[DFT (PBEsol)] L10 CuAu (P4/mmm), (110)-oriented surface, 4.0 Å thick film: density of states within about 0.2 eV of the Fermi level = 0.301 states/eV per atom
[DFT (PBE)] MgLi2 (Cmcm), neutral Mg vacancy (V_Mg), 36-atom simulation cell, Li-rich chemical potentials: formation energy = 0.51 eV
[DFT (PBE)] Nb2Sc2Sr3BaO12 (P4mm): formation energy = -3.07 eV/atom
[MACE-MPA-0 (machine-learned potential)] W3Mo (R-3m), (0001) surface, 4.6 Å film: surface energy = 3.67 J/m2
[DFT (PBE)] TiNiSi2 (P4/mmm), neutral Si vacancy, 32-atom cell: density of states within about 0.4 eV of the Fermi level = 0.528 states/eV per atom
[optB86b-vdW] VAlSe4 (P2/m): net magnetic moment = 0.04 μB/atom
[optB88-vdW] GeSb (Fm-3m), (001)-oriented surface, 14.3 Å thick film: calculated band gap = 0.00 eV
[DFT (PBEsol)] γ-TiCu (P4/nmm), (100) surface, 4.7 Å film: work function = 3.74 eV